r2SCAN ΔSCF gives Sn on Hf's site next to Ta on Hf's site in monoclinic HfO2 in P21/c (charge +1, atom: O with 1 Sn at 2.07 Å, 1 Ta at 2.07 Å and 1 Hf at 2.10 Å, 2.1 Å from the defect) (remark: such values missed their lab check) a core-level O 1s binding-energy shift (relative to the same site in the perfect crystal) of 0.52 eV, a core-level O 1s binding-energy shift (relative to the mean over O's sites in the perfect crystal) of 0.28 eV, an initial-state part of the O 1s shift (relative to the same site in the perfect crystal) of 0.68 eV and a final-state (screening) part of the O 1s shift (relative to the same site in the perfect crystal) of -0.16 eV.

HSE06 ΔSCF predicts that an O atom (bonded to 2 Si at 1.64 Å with an angle of 151°; 1.6 Å from the defect's centre; at the Si0.5Ge0.5/SiO2 interface at the channel's lower face) at a Si dangling bond (backed by one Ge, one O and one Si) (charge 0; spin moment 1 μB; 0.4 Å into the Si0.5Ge0.5 from the Si0.5Ge0.5/SiO2 interface at the channel's lower face) in a stack of HfO2/SiO2 on Si0.5Ge0.5(001) pseudomorphically strained to Si (remark: atoms' shifts narrowly missed their lab check; one small model of the interface; the alloy is an ordered stand-in; the mean of any spin-split line) has a core-level O 1s binding-energy shift (relative to the same atom without the defect) of -0.12 eV.

r2SCAN ΔSCF on r2SCAN+rVV10 geometries gives an O atom (in a molecule with no bond to the surface; bonded to H and C; accepting an H bond from O, donating an H bond to O; one of 2 alike) of intact adsorbed ethylene glycol on OH-terminated α-cristobalite SiO2(101) bearing 4.9 single Si–OH groups per square nanometer (at a coverage of 0.61/nm²) (remark: not checked against measurements) a core-level O 1s binding-energy shift (relative to O bonded to H and C in gaseous glycol, a mean over 2 such atoms) of 0.13 eV, an initial-state part of the O 1s shift (relative to O bonded to H and C in gaseous glycol, a mean over 2 such atoms) of 1.15 eV and a final-state (screening) part of the O 1s shift (relative to O bonded to H and C in gaseous glycol, a mean over 2 such atoms) of -1.02 eV.

HSE06 ΔSCF predicts that an O atom (bonded to 2 Si at 1.56 to 1.70 Å with an angle of 166°; 2.4 Å from the defect's centre; 3.8 Å into the amorphous SiO2 from the interface) at an O vacancy (charge +2; 2.6 Å into the amorphous SiO2 from the interface) in a stack of SiO2 on (1-100) 4H-SiC (remark: atoms' shifts narrowly missed their lab check; one small model of the interface) has a core-level O 1s binding-energy shift (relative to the same atom without the defect) of 2.40 eV.

r2SCAN ΔSCF on r2SCAN+rVV10 geometries predicts that a surface O atom (bonded to H and 3 La; donating an H bond to F; 0.2 Å below the adsorbate-free surface's top heavy atom) beside reacted ClF3 (split into ClF2 (on La) and F (on La)) on hydroxylated hexagonal La2O3(0001), with 10.0 OH per nm² (coverage 0.83 per nm²) (remark: its lab check passed, but had no case like this; one of several forms of this termination; the surface is metastable, as it has a lower form; the substrate's O line converged slowly; other products may be lower; a little less sure, as it converged slowly) has a core-level O 1s binding-energy shift (relative to the substrate's own line) of 1.77 eV and a final-state (screening) part of the O 1s shift (relative to the substrate's own line) of 1.29 eV.

r2SCAN ΔSCF on HSE06 geometries gives an O atom (bonded to 2 Al at 1.72 to 1.76 Å with an angle of 139°; 5.2 Å from the defect's centre; 5.5 Å into the amorphous Al2O3 from the interface) at an O vacancy (charge 0; 3.0 Å into the amorphous Al2O3 from the interface) in a stack of a-ZrO2/a-Al2O3 stack (remark: atoms' shifts narrowly missed their lab check; one small model of the interface) a core-level O 1s binding-energy shift (relative to the same atom without the defect) of 0.44 eV.

LAK ΔSCF on r2SCAN geometries gives an O atom (bonded to 3 Hf at 2.02 to 2.17 Å; 3.8 Å into the amorphous HfO2 from the electrode's outer plane) in a stack of TiN(111)/amorphous HfO2/TiN(111) with an excess of 5.2 O atoms nm⁻² (remark: atoms' shifts narrowly missed their lab check; one small model of the interface; the stack has a lower, rebuilt form; the shift's zero is unsure by a few tenths of an eV) a core-level O 1s binding-energy shift (relative to the mean line 3 to 5.5 Å from the metal in the amorphous HfO2) of -0.25 eV.

r2SCAN ΔSCF gives a substitutional Sc impurity at the Zr site adjacent to a substitutional Sc impurity at the Zr site in monoclinic zirconium dioxide (charge 0, atom: O with 1 O at 1.48 Å and 2 Sc at 2.10 to 2.26 Å, 2.1 Å from the defect) (remark: such values missed their lab check) a core-level O 1s binding-energy shift (relative to the same site in the perfect crystal) of 2.28 eV, a core-level O 1s binding-energy shift (relative to the mean over O's sites in the perfect crystal) of 2.05 eV, an initial-state part of the O 1s shift (relative to the same site in the perfect crystal) of 2.07 eV and a final-state (screening) part of the O 1s shift (relative to the same site in the perfect crystal) of 0.21 eV.

PBEsol ΔSCF on HSE06 geometries gives an O atom (bonded to 2 Si at 1.60 to 1.62 Å with an angle of 153°; 3.3 Å from the defect's centre; 3.0 Å into the amorphous SiO2 from the interface at the Ga face (0001) of GaN) at a Ga dangling bond (backed by three N) with added F (charge 0; at the interface at the Ga face (0001) of GaN) in a stack of SiO2/GaN (polar faces) (remark: atoms' shifts narrowly missed their lab check; one small model of the interface) a core-level O 1s binding-energy shift (relative to the mean line inside the amorphous SiO2 without the defect) of -0.41 eV, an initial-state part of the O 1s shift (relative to the mean line inside the amorphous SiO2 without the defect) of -0.26 eV and a final-state (screening) part of the O 1s shift (relative to the mean line inside the amorphous SiO2 without the defect) of -0.15 eV.

HSE06 ΔSCF on r2SCAN geometries predicts that an O atom (neighbours Ga at 1.80 Å (which has 4 O), In at 2.07 Å (4 O), Ga at 2.21 Å (4 O); 2.54 Å from the defect) at an O vacancy holding two H (charge 0; as two H on metals; the missing O was bonded to 2 In and 1 Ga; nearest metals Ga at 1.9 Å, Ga at 2.7 Å, In at 2.9 Å, Ga at 3.2 Å and In at 3.3 Å) in amorphous In-Ga-O with In:Ga = 1:2 (remark: not checked against measurements; a learned potential made the glass) has a core-level O 1s binding-energy shift (relative to its element's mean in the defect-free film) of -0.99 eV.

HSE06 ΔSCF on r2SCAN geometries gives a substitutional Y impurity at the Zr site adjacent to a substitutional La impurity at the Hf site in ordered Hf0.5Zr0.5O2 in Pc (polar orthorhombic phase, Hf and Zr in alternate (001) planes, charge 0, atom: O with 1 Zr at 2.07 Å, 1 Hf at 2.15 Å, 1 La at 2.27 Å and 1 Y at 2.30 Å, 2.3 Å from the defect) (remark: such values missed their lab check) a core-level O 1s binding-energy shift (relative to the same site in the perfect crystal) of -0.45 eV and a core-level O 1s binding-energy shift (relative to the mean over O's sites in the perfect crystal) of -0.22 eV.

HSE06 ΔSCF gives an O atom (bonded to 1 P at 1.59 Å and 1 Si at 1.60 Å with an angle of 159°; bonded to the added P; 3.9 Å into the amorphous SiO2 from the interface) at a Si dangling bond (backed by three O) with P in place of the Si (charge 0; 4.3 Å into the amorphous SiO2 from the interface) in a stack of SiO2 on Si0.75Ge0.25(110) strained to Si (remark: atoms' shifts narrowly missed their lab check; one small model of the interface) a core-level O 1s binding-energy shift (relative to the same atom without the defect) of 0.00 eV.